crystal & symmetry & functional & remark & result \\
\hline
monoclinic Ga2AlInZn2O8 & Cm & PBE & - & Al–neighbour distance averaged over the 5 closest atoms 1.875 Å; Ga–neighbour distance averaged over the 5 closest atoms 2.013 Å \\
Ga3Al2InSb6 & Cm & r2SCAN & doubtful: the cells may differ in a second way, such as a distortion that only some of them made, so their differences needn't come from the stated change & Al–neighbour distance averaged over the 5 closest atoms 2.820 Å \\
monoclinic GaAlO3 & Pm & PBEsol & - & Al–neighbour distance averaged over the 5 closest atoms 1.911 Å; Ga–neighbour distance averaged over the 5 closest atoms 1.971 Å \\